First-principles data

Compound  Symmetry  Case  Theory  Result
Ga2AlPSe3  Cm, no. 8  -  HSE06  computed bandgap energy 1.52 eV
Al3In3P2N3Sb  Pmm2, no. 25  -0.5% biaxial strain parallel to (100)  MVS  electronic density of states near the Fermi level (within about 0.4 eV) 0.202 states/eV per atom